Simulation summary

Sn₂ZnCdCu₄S₈ [P4̄2m]
functional: HSE06 with independent particles
electronic permittivity by independent particles on HSE06's bands: 6.65
absorption coefficient at 248 nm on HSE06's bands: 46.33 per μm

double perovskite MoMnBa₂O₆
functional: HSE06 with independent particles
electronic permittivity by independent particles on HSE06's bands: 4.84
absorption coefficient at 193 nm on HSE06's bands: 37.65 per μm

MgCa₃Te₄ [Cmmm]
functional: HSE06 with independent particles
electronic permittivity by independent particles on HSE06's bands: 6.18
absorption coefficient at 248 nm on HSE06's bands: 84.42 per μm

chalcopyrite CuGaTe2 [I-42d], wavelength: 589
functional: HSE06 with independent particles
electronic permittivity by independent particles on HSE06's bands: 9.05
experiment: electronic permittivity = 8 (chalcopyrite, from refractive index squared)

Cu₂SiTe₂Se [Cmc2₁]
functional: HSE06 with independent particles
electronic permittivity by independent particles on HSE06's bands: 9.41
absorption coefficient at 248 nm on HSE06's bands: 85.50 per μm

CoSeCl [C2/m]
functional: HSE06 with independent particles
electronic permittivity by independent particles on HSE06's bands: 7.25
absorption coefficient at 193 nm on HSE06's bands: 51.72 per μm

InCuGeSe₄ [I4̄]
functional: HSE06 with independent particles
electronic permittivity by independent particles on HSE06's bands: 7.27
absorption coefficient at 248 nm on HSE06's bands: 64.96 per μm

Rb2PuSe3 [C2/m]
functional: HSE06 with independent particles
electronic permittivity by independent particles on HSE06's bands: 5.55
absorption coefficient at 248 nm on HSE06's bands: 54.34 per μm

CuAu-ordered GaAlAs2 [P-4m2], wavelength: 589
functional: HSE06 with independent particles
electronic permittivity by independent particles on HSE06's bands: 8.81

CuSm₂RbSe₄ [Cmcm]
functional: HSE06 with independent particles
electronic permittivity by independent particles on HSE06's bands: 6.03
absorption coefficient at 248 nm on HSE06's bands: 62.97 per μm

HgAg₂SiTe₄ [I4̄2m]
functional: HSE06 with independent particles
electronic permittivity by independent particles on HSE06's bands: 9.00
absorption coefficient at 248 nm on HSE06's bands: 90.64 per μm

TiAmBa₂O₆ [P4/mmm]
functional: HSE06 with independent particles
electronic permittivity by independent particles on HSE06's bands: 4.62
absorption coefficient at 193 nm on HSE06's bands: 68.46 per μm